- solid Ga2(C12H18N2O2)(Me)4 (C12H18N2O2 has SMILES CC([O-])=CC(C)=NCCN=C(C)C=C(C)[O-]), molecular crystal (hypothetical), prototype: Al analogue, space group: P-1, f.u. per primitive cell: 1: rev-vdW-DF2 (remark: this method missed its lab check on differences between like compounds) change in zero-point energy on sublimation -6.6 kJ/mol
- metathesis reaction MoOCl<sub>4</sub> + Al(CH<sub>3</sub>)<sub>3</sub> → MoO(CH<sub>3</sub>)Cl<sub>3</sub> + Al(CH<sub>3</sub>)<sub>2</sub>Cl in the gas phase: ωB97X-D3(BJ) Mo-C distance (new bond in the first product) 2.16 Å, Mo-C Mayer bond order (new bond in the first product) 1.03, Hirshfeld charge on the Mo in the first product 0.81 e, Al-Cl distance (new bond in the second product) 2.11 Å, Al-Cl Mayer bond order (new bond in the second product) 1.14, Hirshfeld charge on the Al in the second product 0.58 e
- gas-phase dissociative electron attachment e⁻ + RhCp(CO)(OH2) → RhCp(OH2)⁻ (as loosely held pieces) + CO: r2SCAN-D4//ωB97X-D3(BJ) (remark: not checked against measurements) thermochemical threshold energy at 0 K 1.94 eV
- Ti3 cluster adsorbed on clean AlN(10-10), lowest-lying isomer found, unreacted with the support: r2SCAN+rVV10 (remark: this method missed its lab check; its magnetic state differs between methods; the flat form isn't level) binding energy per atom against isolated adatoms (positive if bound) 0.29 eV, energy per atom relative to the bulk metal 0.93 eV, binding energy per atom against free atoms (positive if bound) 3.94 eV
- Mo(110), with half a layer of O in threefold hollows (2×1), C atom (in C8H10O2Ru; bonded to O and Ru, and to 3 Mo of the surface) of reacted tricarbonyl(2,3-dimethylbutadiene)ruthenium (split into C8H10O2Ru (on Mo and O) and CO (on Mo)), coverage 0.89 per nm²: PBEsol ΔSCF on r2SCAN+rVV10 geometries (remark: its lab check passed, but had no case like this; other products may be lower) core-level C 1s binding energy (from the Fermi level, calibrated to one measured line) 285.20 eV
- BCl<sub>3</sub> on the clean, siloxane-closed (0001) surface of α-quartz SiO<sub>2</sub>, associative (non-dissociative) adsorption at 0.70 nm⁻²: r2SCAN+rVV10 (remark: not checked against measurements) adsorption energy (negative if bound) -0.33 eV
- a-In–Ga–Zn–O with cation ratio In:Ga:Zn = 1:1:2, O atom (bonded to 2 In and 2 Zn; 3.71 Å from the defect) at an O vacancy (charge +2; the missing O was bonded to 1 In and 3 Zn; nearest metals In at 2.1 Å, Zn at 2.3 Å, Zn at 2.5 Å, Zn at 2.8 Å and Ga at 3.4 Å): HSE06 on r2SCAN geometries (remark: such values missed their lab check; a learned potential made the glass) quadrupole coupling C_Q of ¹⁷O -3.08 MHz
- α-Al<sub>2</sub>O<sub>3</sub>, point defect Si<sub>Al</sub>, charge -1, C3 symmetry, atom: the defect's Si, with 3 O as neighbours: DFT-r2SCAN single-atom (Einstein) wavenumber (stiffest axis, with all other atoms held) 560 cm-1, single-atom (Einstein) wavenumber (middle axis, with all other atoms held) 560 cm-1, single-atom (Einstein) wavenumber (softest axis, with all other atoms held) 495 cm-1
- Ba-substituted polar orthorhombic HfO<sub>2</sub> with Ba on 3.12% of cation sites and 1.56% of the O sites vacant to compensate it, zero external stress, one Hf<sub>31</sub>BaO<sub>63</sub> SQS supercell, one domain, index 1 for the long axis and 3 for the polar axis, pointing along P relative to fluorite: DFT-PBEsol (remark: not checked against measurements) elastic constant C11 369 GPa, elastic constant C22 362 GPa, elastic constant C33 365 GPa, elastic constant C23 120 GPa, elastic constant C13 111 GPa, elastic constant C12 139 GPa
- cubic Al (space group Fm-3m, No. 225), cleavage fracture on a (111) plane decorated with Pt_Al substitutional defects, 1 Pt per 4 primitive in-plane unit cells (planar density 3.63 × 10¹⁴ cm⁻²), electrically neutral cell, fracture plane between layers initially 2.30 Å apart: r2SCAN+rVV10 on r2SCAN geometries (remark: not checked against measurements) change in the rigid work of separation per Pt atom (from the pure crystal's) 0.24 eV, peak traction (in rigid separation, estimated at r2SCAN's peak opening) 15.5 GPa, relative change in the peak traction (from the pure crystal's, estimated at r2SCAN's peak opening) 10.7 %
- CaF2 (space group Fm-3m), O on F's site, in its lowest form at each charge: DFT-HSE06 (remark: a doubtful state; not checked against measurements) relaxation volume (charge +1, Fermi level at the valence band top) 7.8 Å³, relaxation volume (charge +1, Fermi level at the conduction band bottom) 19.9 Å³, slope of the formation energy with tensile biaxial strain in the (001) plane (charge +1, Fermi level at the valence band top, minimum over orientations) -108 meV/%, slope of the formation energy with tensile biaxial strain in the (001) plane (charge +1, Fermi level at the valence band top, maximum over orientations) -36 meV/%, slope of the formation energy with tensile strain under uniaxial stress along [110] (charge +1, Fermi level at the valence band top, minimum over orientations) -49 meV/%, slope of the formation energy with tensile strain under uniaxial stress along [110] (charge +1, Fermi level at the valence band top, maximum over orientations) -6 meV/%
- Si<sub>0.5</sub>Ge<sub>0.5</sub>(100)-2×1 surface with one chlorine atom bonded to each end of every dimer, SiH2Cl2 adsorbed, surface cell area 1.22 nm²: r2SCAN+rVV10 (remark: one random arrangement of the alloy) shortest distance from the molecule's Si to the surface's Cl 3.67 Å
- substitutional Sr_Hf defect at the (010) 180° domain wall of Pca2_1 HfO<sub>2</sub>, sign-flipped tetragonal distortion, zero polar-layer shift, Pbca-like at the wall, q = -2, defect at x = 0, y = 0, z = 0 of the nonpolar parent cell, areal density 1/(53 Å²) on the wall, wall migration with oxygen passing through the plane of cations: HSE06 on r2SCAN+rVV10 geometries (remark: not checked against measurements; uncorrected for its images' field, which can attract the wall) barrier for the wall to step through the defect (easier direction) 0.968 eV, barrier for the wall to step through the defect (harder direction) 1.036 eV, highest overall climb for the wall to pass the defect (easier direction) 1.074 eV, highest overall climb for the wall to pass the defect (harder direction) 1.184 eV
- Co substituting for Ni at the Σ3 (112)[1-10] symmetric tilt grain boundary in CsCl-type NiAl, 1.24 solute atoms per nm²: r2SCAN + Landauer transport (remark: this method missed its lab check on pure metals' clean boundaries; the solute hardly binds there; the solute's site lies off the boundary plane; the functionals differ widely on the added resistance; what a magnetic solute adds depends strongly on the functional; the functionals differ on the solute's moment; may not be converged) specific resistance added to the clean boundary's 0.080 fΩ m², specific resistance 0.371 fΩ m², mean electron reflection probability 28.0 %, Landauer conductance per area 0.7545 ×10¹⁵ S/m²
- O dangling bond (backed by one Si) near the interface of SiO2 on Si0.75Ge0.25(001) strained to Si, 5.3 Å into the amorphous SiO2 from interface 1, total charge 0, reaction: O-H + H′2 → O-H′ + HH′: DFT-r2SCAN (remark: one path at one site in one model; the same calculation in HSE06 missed its lab check) energy of the transition state relative to the neutral passivated site alone and H2 in the gas 2.88 eV
- cubic Si (space group Fd-3m, No. 227), interstitial titanium atom at a 90° Shockley partial dislocation, Burgers vector 1/6⟨112⟩, line along ⟨110⟩, glide plane (111), core structure: glide set, with the double-period reconstruction, one defect per 15.4 Å of line: DFT-r2SCAN distance from Ti to its nearest atom (in the bulk, charge +1) 2.47 Å, Löwdin charge of Ti (in the bulk, charge +1) 0.51 e, Hirshfeld moment of Ti (in the bulk, charge +1) 1.41 μB